TiFe4In in F-43m by DFT-r2SCAN (remark: doubtful) -> compression modulus 122 GPa
InNb3 in P4/mmm, #123 by MACE-MPA-0 (machine-learned potential) -> compression modulus 135 GPa
CTi2 in P-3m1, #164, using the CV2 cell parameters by DFT-PBEsol -> compression modulus 282 GPa
CuMg2MnPt2Ti2 in P-4m2, #115 by DFT-r2SCAN -> compression modulus 155 GPa
Cr2N5TiW2 in P3m1, #156, P3m1-type order, 5% pairs of dissimilar atoms by PET-OMat-S (machine-learned potential) -> compression modulus 229 GPa
HfReS2Se2 in P-3m1, #164 by rVV10 -> compression modulus 39 GPa
Re7V in P4/mmm, #123, using the VW7 cell parameters by DFT-PBEsol -> compression modulus 274 GPa
Te4W3 in P63/m, #176 by DFT (LDA) -> compression modulus 75 GPa
Cd4SSeTe2 in P-4m2, #115 by Stillinger-Weber (force field) -> compression modulus 48 GPa
AgCaFTe in P4/nmm, #129 by DFT-PBEsol -> compression modulus 60 GPa
GaMo6Sn in P4/mmm, #123 by DFT-HSE06 -> compression modulus 239 GPa
AsU in P63/mmc, #194, initialized in the NiAs-type phase by DFT-r2SCAN (remark: doubtful: the cell isn't fully relaxed) -> compression modulus 55 GPa [experiment: AsU (6-coordinated, Fm-3m): bulk modulus = 100.7 GPa]
Na2AgP in Cmcm by PET-OMAD-S (machine-learned potential) -> compression modulus 32 GPa
ScPd6Si2 in P-62m by DFT-r2SCAN -> compression modulus 160 GPa
GaAlPSb in Pmc21 by DFT-PBEsol -> compression modulus 66 GPa
MnNi4PtRu2 in P4/mmm, #123, using the MnCo2PtNi4 cell parameters by DFT-PBEsol -> compression modulus 331 GPa
BiHInRb in P3m1, #156 by optB88-vdW -> compression modulus 20 GPa
Cl4KLa in P4/mmm, #123 by BEEF-vdW -> compression modulus 28 GPa
TaTi6Zr in Amm2, #38 by DFT-PBEsol -> compression modulus 122 GPa
Mg4SrY3 in P4/mmm, #123 by vdW-DF-cx -> compression modulus 37 GPa
BeGeHgSe4 in I-4, #82 by DFT-r2SCAN -> compression modulus 44 GPa
AlGa2In3N3Sb3 in P31m, #157 by DFT-r2SCAN -> compression modulus 74 GPa
HfMnIrGe in F-43m by DFT (LDA) -> compression modulus 238 GPa
Si2Zr in P6422, #181 by DFT-r2SCAN -> compression modulus 136 GPa
ordered Hf0.6Zr0.4N in C2/m, #12 by PET-OMAD-S (machine-learned potential) -> compression modulus 256 GPa
Ag2Al4Cu in R3m, #160 by MACE-MPA-0 (machine-learned potential) -> compression modulus 87 GPa
Al2GaGeLa2 in P-6m2, #187 by PET-MAD-S 1.6 (machine-learned potential) -> compression modulus 64 GPa
Sc2Sn4Y in Immm, #71 by DFT-PBEsol -> compression modulus 65 GPa
ordered Ta0.5Nb0.5B2 in Cmmm, #65 by DFT-PBEsol -> compression modulus 311 GPa
HgMgS2Se2Zn2 in Cm, #8 by PET-OMat-S+D3(BJ) (machine-learned potential) -> compression modulus 58 GPa
Co3Cu5 in Pmm2, #25 by EAM (force field) -> compression modulus 137 GPa
In2Se5 in Cc by MACE-MPA-0+D3(BJ) (machine-learned potential) -> compression modulus 22 GPa